cubic Ba2LaFeO6 in Fm-3m, neutral O vacancy defect (Vac_O), 30-atom cell; DD-RSH-CAM (remark: not the ground state); calculated HOMO-LUMO energy gap ΔEHL: 0.000 eV; M_tot per cell: 11 μ_B; highest spin magnetic moment among all atomic sites: 3.824 μ_B
orthorhombic Hf2Zr3Rh3 (100) in Immm, 8.5 Å film; HSE06 (remark: doubtful: it includes the strain energy of another functional's geometry); surface formation energy: 2.08 J m⁻²
MgPb3Sn2Te6 in P-1, neutral Te vacancy (next to 2 Mg, 3 Pb and 1 Sn), 36-atom cell, from the pure elements; r²SCAN+rVV10+SOC (remark: doubtful: it includes the strain energy of another functional's geometry); ΔEf: 2.16 eV
orthorhombic BaPb4Se5 (010) in Immm, 12.4 Å film; r2SCAN; surface formation energy: 0.21 J m⁻²
tetragonal TiCo2Ni3Al4 in P4mm, Zn at the Al position (Zn_Al) (site 2 of 4), 25% Zn; HSE06; electronic density of states near the Fermi level (within about 0.4 eV): 0.353 states/eV per atom
tetragonal Sc4HfTiNb2Ge4 in I-42m; MACE-MPA-0 (machine-learned potential); shear sound speed (polycrystalline): 2.771 km s⁻¹; Debye temperature derived from elastic moduli: 344.5 K
PtPd3P in C2/m, (110) surface, 10.6 Å film; r2SCAN; average nearest-neighbor distance: 2.305 angstrom; distance between the top and bottom atomic planes of the slab: 9.676 angstrom; shortest nearest-neighbor distance: 2.216 angstrom
monoclinic Ga2Al4As3Sb3 in Pm, neutral As vacancy defect (Vac_As) (site 2 of 3), 24-atom cell; r2SCAN; calculated HOMO-LUMO energy gap ΔEHL: 0.000 eV
tetragonal BaPdP (100) in I4_1md, 8.7 Å film; HSE12; E_vac − EF: 2.76 eV
MnAu4Al2 in I4/mmm, neutral Mn vacancy, 28-atom cell; PBEsol+DMFT; largest long-lived d-shell local moment in the paramagnetic state: 3.526 μ_B; largest instantaneous d-electron local moment: 3.664 μ_B
monoclinic Co6Ga2Al4ZnIn in C2/m; r2SCAN; calculated electronic band gap: 0.00 eV
cubic YRhPdZn (110) in F-43m, 9.1 Å film; HSE06 (remark: doubtful: it includes the strain energy of another functional's geometry); surface formation energy: 1.13 J m⁻²
trigonal NbWAl10 in P312, Cd at the Al position (Cd_Al) (site 2 of 5), 1 in 40; PBEsol; ΔE_sub: 1.41 eV
monoclinic MnCoNi6 in C2/m, neutral H interstitial (H_i), 32-atom cell, from the pure elements; HSE06 (remark: doubtful: it includes the strain energy of another functional's geometry); ΔEf: 0.30 eV
tetragonal Ca5PdAg4 (101) in P4/mmm, 14.1 Å film; HISS (remark: doubtful: it includes the strain energy of another functional's geometry); surface formation energy: 0.71 J m⁻²
cubic Rb2CdNiF6 in Fm-3m; HSE06 (remark: not the ground state); calculated largest gap near EF: 5.394 eV; calculated HOMO-LUMO energy gap ΔEHL: 5.394 eV; highest spin magnetic moment among all atomic sites: 1.803 μ_B
K2NiF4-type Ca2SiO4, Ni at the Ca position (Ni_Ca), 25% Ni; HLE17; M_tot per cell: 1.998 μ_B; highest spin magnetic moment among all atomic sites: 1.507 μ_B
Al3InO6 in C2/m; PBEsol; bulk modulus B: 176 GPa
rhombohedral LaF2I in R-3m, neutral I vacancy defect (Vac_I), 32-atom cell, from the pure elements; r²SCAN+D3(BJ); ΔEf: 3.89 eV
cubic RhAsTe (001) in P2_13, 6.2 Å film; LDA; calculated electronic band gap: 0.30 eV
tetragonal Sc9ZrIn2 in P4/mmm; revTPSS (remark: doubtful: it includes the strain energy of another functional's geometry); E_f: -0.20 eV/atom
Mn2ZnGa in Fm-3m, (110) surface, 6.2 Å film; PBEsol+DMFT; largest long-lived d-shell local moment in the paramagnetic state: 3.639 μ_B; largest instantaneous d-electron local moment: 3.746 μ_B
Sc4Ni2ZnGa in R-3m, (10-10) surface, 5.3 Å film; r2SCAN; surface formation energy: 1.53 J m⁻²
monoclinic CaMg2Cu2 (001) in C2/m, 10.0 Å film; SevenNet-l3i5 (machine-learned potential); surface formation energy: 0.67 J m⁻²